Simulation summary

formula & symmetry & case & theory & remark & result \\
\hline
rutile tin dioxide & - & C substitutional on O (C$_{\mathrm{O}}$), charge +3, spin 1/2, about C1 symmetry, nucleus: Sn with 6 O at 1.98 to 2.29 Å, 3.16 Å from the atom with the most spin & hybrid DFT (HSE06) & this charge is never the stable one; a lower, rearranged state exists; the isotropic part lacks core polarization & a$_{iso}$(¹¹⁹Sn) -106 MHz; anisotropic ¹¹⁹Sn hyperfine coupling constant b (A∥ = a + 2b) -6.73 MHz \\
magnesium oxide & - & Mn substitutional on Mg (Mn$_{\mathrm{Mg}}$), charge +1, spin 2, about D4h symmetry, nucleus: O with 5 Mg at 2.08 to 2.10 Å and 1 Mn at 2.16 Å, 2.16 Å from the atom with the most spin, mean of 2 alike & hybrid DFT (HSE06) & - & a$_{iso}$(¹⁷O) -13.4 MHz; ¹⁷O dipolar hyperfine coupling T (A∥ = a$_{iso}$ + 2T) -2.55 MHz; ¹⁷O quadrupolar coupling constant C$_Q$ -0.58 MHz; EFG asymmetry parameter η 0.00; ∫(ρ↑ − ρ↓) dV over the atom's Voronoi cell 0.081 electrons; PAW-sphere s spin population of the atom 0.006 electrons \\
reaction Co(Me-amd)2(g) + 8 N2O(g) → Co(s) + 4 CO2(g) + 4 HCN(g) + 7 H2(g) + 8 N2(g) & - & Me-amd: N,N'-dimethylacetamidinate & ωB97M(2) with measured sublimation enthalpies & the same calculation in ωB97M-V missed its lab check & ΔH(298 K) of reaction -18.86 eV \\
gallium phosphide & F$\bar{4}$3m & Si substituting for P at the Ga core of a 90° Shockley partial, Burgers vector 1/6⟨112⟩, line along ⟨110⟩, glide plane (111), core structure: glide set, with the double-period reconstruction, one defect per 15.4 Å of line & DFT (r2SCAN) & not checked against measurements; includes the potential of a charged line, which depends on the cell & +1/-1 charge-state transition energy at the dislocation core, referenced to the bulk valence band edge 0.82 eV \\
H interstitial near the Al$_2$O$_3$/Al$_{0.25}$Ga$_{0.75}$N(0001) interface & - & depth 2.1 Å in amorphous Al$_2$O$_3$ from interface 2 (N-polar (000$\bar{1}$) Al$_{0.25}$Ga$_{0.75}$N/a-Al$_2$O$_3$), q = +1: bonded to 1 O, q = -1: bonded to 2 Al & hybrid DFT (HSE06) & one site in one model; shallow levels aren't counted; its depth differs with its charge & stable charge state at the VBM of Al$_{0.25}$Ga$_{0.75}$N 1 e; stable charge state at the CBM of Al$_{0.25}$Ga$_{0.75}$N -1 e \\
amorphous gallium zinc oxide with an atomic Ga:Zn ratio of 1:1 & - & Ga atom (bonded to 4 O at 1.83 to 1.88 Å) (the higher in coupling of 2 such), quenched, defect-free, sample ID 3 & LAK on r²SCAN geometries & such values missed their lab check; a learned potential made the glass & ⁷¹Ga C_Q 12.2 MHz \\
tungsten & Pm$\bar{3}$n & P$_{\mathrm{i}}$ diffusion & PBEsol + harmonic transition-state theory on rescaled r²SCAN geometries and vibrations & not checked against measurements; most of the impurity would be trapped at vacancies, so a measured diffusivity would be lower & log10 of the diffusion coefficient in m²/s at 100 °C -12.7; log10 of the diffusion coefficient in m²/s at 400 °C -9.7; log10 of the diffusion coefficient in m²/s at 800 °C -8.4; activation energy for diffusion from the Arrhenius slope at 400 °C 0.49 eV; log₁₀ of the diffusivity prefactor in m²/s at 400 °C -6.1 \\
Ga$_2$O$_3$ (amorphous) & - & one Kr atom, at one cell's bottleneck, in a ring of 6 Ga and 6 O atoms, centred 1.96 Å from the nearest atom of the undisturbed glass, closest contact Kr to O 2.52 Å, at the transition state & r²SCAN+rVV10 & a learned potential made the glass; bonds of the glass change; the barrier is only a lower bound for its path; a lower path may be missing & highest harmonic frequency of the guest (host atoms fixed) 220 cm^-1; 2nd highest harmonic normal-mode frequency of the gas species with the glass network fixed 140 cm^-1 \\
hydroxylated wurtzite ZnO(0001) (5.6 bridging OH/nm²) & - & Si atom (bonded to 4 F, and to O of the surface) of intact adsorbed SiF4, adsorbate coverage of 0.92 per nm² & r²SCAN+rVV10 & the slab has an unscreened polarization field; a bond of the surface opens & shortest Si–F bond length 1.58 Å; maximum Si–F bond length 1.68 Å; Si–O bond length to the surface 1.70 Å; vertical offset Δz from the highest non-H atom of the pre-adsorption surface 1.1 Å \\
O vacancy with added 2 F near the interface of SiO2 on Si(001) (model 3) & - & in the silicon, 0.3 Å away from interface 1 & HISS & one site in one model; shallow levels aren't counted; includes a wider rearrangement of the stack & stable charge state throughout the Si band gap 0.00 e \\
clean Rh(111) & - & ordered monolayer of the phosphonic acid C4H11O3P (R-PO(OH)2 → RPO3H* + ½ H2, R = butyl), 4.02 molecules/nm², 1 per cell & optB88-vdW on rev-vdW-DF2 geometries & not checked against measurements; noisy by about 0.05 eV & surface work function prior to functionalisation 5.46 eV \\
otherwise hydrogen-terminated Si(110) surface & - & reaction SnCl3* + H* → SnCl2* + HCl(g) (elimination from an adsorbed fragment; the group's Cl leaves with the other site's H, and its Sn atom bonds to that site) at two bonded surface atoms (Ge-SnCl3 and Ge-H), periodic cell with a 1.25 nm² cross section & RPBE//r²SCAN+rVV10 & not checked against measurements; no saddle was found & activation energy E$_a$ 1.45 eV; overall activation energy (maximum energy increase from any state to any later state, including desorption) 1.52 eV \\
iridium monosilicide & Pnma & Na diffusing by the vacancy mechanism, Si sublattice, paired with V_Si, lattice parameters b < a < c & DFT (r2SCAN) & not checked against measurements; may not be converged with the cell's size; the host rearranges differently round the pair and the lone vacancy & binding energy of the solute–vacancy pair (positive values mean binding) 1.10 eV \\
hydroxylated monoclinic HfO2(001), with 7.6 bridging OH per nm² & - & C atom (in C6H18HfN3; bonded to 3 H and N; one of 6 alike) of the adsorbed product of the step O-H* + Hf(NMe2)4 → O-Hf(NMe2)3* + HNMe2, coverage 0.95 per nm² & r²SCAN ΔSCF on r²SCAN+rVV10 geometries & not checked against measurements; the product may have lower forms & C 1s core-level shift (CLS) vs. C bonded to 3 H and N in gas-phase TDMAH, averaged over 8 such atoms -0.46 eV; ΔE$_{IS}$(C 1s) relative to C bonded to 3 H and N in gaseous Hf(NMe2)4, averaged over 8 such atoms 0.45 eV; screening contribution to the C 1s CLS relative to gas-phase TDMAHf (C bonded to 3 H and N, averaged over 8 such atoms) -0.91 eV \\
Si$_3$N$_4$/Si(111) & - & N vacancy (charge +1; 3.6 Å into the amorphous Si3N4 from the interface; nearest its centre are Si at 1.2 Å, Si at 1.4 Å and N at 2.1 Å) in a stack & PBEsol on HSE06 geometries & atoms' shifts narrowly missed their lab check; one small model of the interface; atoms move off their sites & initial-state Si 2p binding energy shift due to the defect, for a single atom 1.2 Å from the defect centre 0.39 eV; initial-state Si 2p binding energy shift due to the defect, for a single atom 1.4 Å from the defect centre 0.36 eV; initial-state N 1s binding energy shift due to the defect, for a single atom 2.1 Å from the defect centre -0.01 eV; initial-state N 1s binding energy shift due to the defect, for a single atom 2.5 Å from the defect centre 0.30 eV; defect-induced ΔE$_B$(N 1s) (initial state, one atom 2.6 Å from the defect center, 3rd highest of 3 distinct values there) -0.56 eV; initial-state N 1s BE shift due to the defect for the atom with the 2nd highest of 3 distinct values 2.6 Å from its center -0.01 eV \\
cobalt disilicide & Fm$\bar{3}$m & Al on Si's site near Si on Co's site & RPBE & not checked against measurements & formation energy relative to that of Al on Co's site -0.56 eV \\
aluminum nitride & - & N vacancy complexed with a B substitutional on Al (V$_{\mathrm{N}}$–B$_{\mathrm{Al}}$), spin-polarized, total moment 1 μB at charge state 0 and 0 μB at charge state -1 & DD-r²SCAN & a lower electronic state was found; one vibration describes it poorly; such barriers missed their lab check, and real ones can be far lower & classical thermal barrier for electron capture from the 1D configuration-coordinate model, starting charge state 0 0.02 eV; E$_b$ (Marcus), electron capture, q = 0 0.01 eV; Marcus-theory energy barrier to hole capture, initial charge -1 1.99 eV \\
product complex of the gas-phase protolysis Ru(CH3)Cp(CO)2 + N2H4 → Ru(NH2NH)(CH3)(CO)2 + CpH & - & spin multiplicity 1 & ωB97M-V//ωB97X-D3(BJ) & not checked against measurements & enthalpy relative to the separated reactants at 298 K 68.5 kJ mol⁻¹ \\
indium gallium zinc oxide & R3m & Sc substitutional on Zn (Sc$_{\mathrm{Zn}}$), single-mode RTA at T = 300 K, ordered approximant, net defect charge +1 e, 1×10²⁶ defects/m³, e-ph scattering omitted & r²SCAN + T-matrix and Boltzmann transport & this method missed its lab check on dopants that give free carriers; the defect's scattering is probably a little low; the real, disordered material conducts heat much less well & phonon mean free path at 50% cumulative thermal conductivity 170 nm \\
zircon-type hafnium silicate & - & P substitutional on Si complexed with a F substitutional on O (P$_{\mathrm{Si}}$–F$_{\mathrm{O}}$), q = 0 & DFT (r2SCAN) & - & Q_Si (Bader, single atom at r = 3.6 Å from the defect centre) 3.15 e; Q_O (Bader, single atom at r = 3.7 Å from the defect centre) -1.44 e; O Bader charge averaged over 3 atoms located 3.8 Å from the center of the defect -1.47 e; O Bader charge averaged over 2 atoms located 5.3 Å from the center of the defect -1.46 e; Q_Hf (Bader, single atom at r = 5.8 Å from the defect centre) 2.73 e \\
dissociation step N$_2$H$_4$(ad) → 2 NH$_2$(ad) on Ir(211) initially covered with 1.6 × 10¹⁴ acac per cm² & - & 1.82 nm² cell, acac: acetylacetonate & harmonic transition-state theory on RPBE//rev-vdW-DF2 & the layer rearranges into a higher form than its reference, and a lower one may exist; the layer has a lower arrangement that the search missed; the search may have missed a lower arrangement of the layer & log10(k$_f$/s⁻¹) at 200 °C 11.3; log10(k$_f$/s⁻¹) at 300 °C 11.7; log10(k$_f$/s⁻¹) at 400 °C 12.0 \\
Ru(EtCp)2 adsorbed on bare TiN(111), ending in Ti & - & undissociated, 0.68 molecules/nm² & rev-vdW-DF2 & partly dissociated, with a bond stretched by over 18%; at best metastable, as a reacted form is lower in r2SCAN+rVV10 & shortest Ru-Ti bond length between adsorbate and surface 2.25 Å \\
4H-silicon carbide & - & Mg substitutional on Si complexed with a F substitutional on C (Mg$_{\mathrm{Si}}$–F$_{\mathrm{C}}$), 4H polytype, charge 0, spin 1/2, on the hexagonal site of C and the quasi-cubic site of Si, about C1 symmetry, nucleus: F with 2 Si at 1.80 to 2.03 Å and 1 Mg at 2.06 Å, part of the defect, 2.62 Å from the atom with the most spin & hybrid DFT (HSE06) & this charge is never the stable one & ∫(ρ↑ − ρ↓) dV over the atom's Voronoi cell 0.112 electrons; PAW-sphere s spin population of the atom 0.012 electrons; net p-electron spin within the atom's projector augmented-wave sphere 0.023 electrons \\
amorphous In-Zn oxide (In:Zn = 5:1) & - & In atom (bonded to 6 O; to 5 O without the defect; 2.74 Å from the defect) at interstitial H (charge -1; as a hydroxyl; nearest metals In at 2.7 Å, In at 2.7 Å, In at 2.9 Å, In at 3.3 Å and In at 3.3 Å) & DFT (r2SCAN) & not checked against measurements; a learned potential made the glass; metals trap two of the electrons, and in HSE06 such forms are almost never as stable as charge +1; includes a lasting rearrangement of the glass; without the cell's charged background, about 0.2 eV higher per unit of positive charge; with the core hole its sign may differ & initial-state In 1s core-level binding energy shift relative to the In average in the defect-free film -0.29 eV; In 1s binding energy shift in the initial-state approximation, relative to the same atom without the defect -0.18 eV \\
alpha-alumina & - & Sb substitutional on Al (Sb$_{\mathrm{Al}}$), q = +2 & PBEsol (partly with r²SCAN force constants) + T-matrix & not checked against measurements; the defect's scattering is probably a little low; a charged defect's resonance can depend on the cell's size & lowest-lying phonon scattering resonance frequency, phase-shift derived, sharp or broad 5.1 THz \\
amorphous gallium zinc oxide with an atomic Ga:Zn ratio of 1:5 & - & O atom (bonded to 4 Zn; 2.80 Å from the defect) at an O vacancy with one H 2.4 Å away (charge -1; as H on metal; the missing O was bonded to 4 Zn; the metals nearest to the vacant site are Zn at 1.6 Å, Zn at 1.6 Å, Zn at 1.8 Å, Zn at 2.3 Å and Zn at 3.2 Å) & DFT (r2SCAN) & not checked against measurements; a learned potential made the glass; the structure isn't a minimum in HSE06; it may ionize in a larger cell; metals trap two of the electrons, and in HSE06 such forms are almost never as stable as charge +1; without the cell's charged background, about 0.2 eV higher per unit of positive charge; with the core hole its sign may differ & initial-state O 1s core-level binding energy shift relative to the O average in the defect-free film 0.03 eV; O 1s binding energy shift in the initial-state approximation, relative to the same atom without the defect 0.17 eV \\
heavily oxygen-doped AlSb (F-43m, 1.1×10²¹ dopant atoms/cm³ on 6.25% of the antimony sites) & - & q = 0 dopants in a periodic supercell, undoped-host r2SCAN+rVV10 lattice parameters, 3m site symmetry, scalar-relativistic & HSE06 on r²SCAN geometries & not checked against measurements & ΔE$_V$ on doping (host-core aligned) -0.050 eV; Bloch character retained by the valence band edge 68 %; projection of the VBM state onto O 0.9 %; valence band edge spin splitting (minority minus majority) -0.012 eV; ΔE$_{CBM}$ (doped minus undoped, host cores aligned) 0.032 eV; retained spectral weight at the conduction band minimum (CBM) 73 % \\
O interstitial near the Al$_2$O$_3$/GaN(0001) interface & - & 5.1 Å into the amorphous Al2O3 from interface 2, the N face, (000-1), of GaN against Al2O3, bonded to 2 Al + 1 O at charge 0, bonded to 3 Al at charge -2, Fermi level at the VBM of GaN, against O2 molecules & DFT (r2SCAN) & one site in one model; not checked against measurements & formation energy of the defect with charge q = 0 0.50 eV; formation energy of the defect with charge q = -2 1.60 eV \\
(0001)-oriented beta-Si$_3$N$_4$ with surface concentrations of 6.0 NH$_2$/nm2 and 6.0 NH/nm2 & - & reaction N-SiH2(NHtBu)* + H → N-SiH2* + tBuNH2 (ligand's removal by a hydrogen atom; following N-H* + SiH2(NHtBu)2 → N-SiH2(NHtBu)* + tBuNH2; the grafted Si is bonded to one NH of the surface), periodic cell with a 1.50 nm² cross section & r²SCAN+rVV10 & the saddle covers only part of the step & zero-point energy correction to the activation barrier from the adsorbed state 0.04 eV; ΔZPE‡ relative to the separated reactants 0.10 eV \\
Al$_3$Ni$_2$ & P$\bar{3}$m1 & W diffusing by the vacancy mechanism, replacing aluminum, with an aluminum-site vacancy as its partner & PBEsol on r²SCAN geometries & not checked against measurements; activation energies built on it missed their lab check & migration barrier within the (001) plane 0.98 eV; upper bound on the barrier to 3D long-range migration, E$_m$ 1.28 eV; maximum saddle-point energy of the dopant-moving jumps, with the lowest dopant–vacancy pair as zero 0.98 eV \\
reactant complex of the gas-phase abstraction Rh(Me-amd)(CO)2 + NH2 → Rh(CH3NC(CH2)NCH3)(CO)2 + NH3 & - & doublet; Me-amd: N,N'-dimethylacetamidinate & PW6B95-D3(BJ)//ωB97X-D3(BJ) & not checked against measurements & enthalpy relative to the separated reactants at 298 K -15.2 kJ mol⁻¹ \\
gas-phase reaction Si(OCH$_3$)(OH)$_3$ + H$_2$O → Si(OH)$_4$ + CH$_3$OH & - & - & transition-state theory with Eckart tunneling on ωB97M-V//ωB97X-D3(BJ) & this method missed its lab check on rates & log10 of the per-collision reaction probability at 100 °C in the high-pressure limit -16.3; log10 of the per-collision reaction probability at 200 °C in the high-pressure limit -14.1; log10 of the per-collision reaction probability at 300 °C in the high-pressure limit -12.6; log10 of the per-collision reaction probability at 400 °C in the high-pressure limit -11.6 \\